HSE06 on r2SCAN geometries predicts that an O atom (bonded to 1 In, 1 Ga and 2 Zn at 1.83 to 2.31 Å) in amorphous InGaZnO4 quenched at 3 K/ps (quenched, defect-free, sample ID 7) (remark: such values missed their lab check; a learned potential made the glass) has an oxygen-17 quadrupolar coupling C_Q of 3.15 MHz.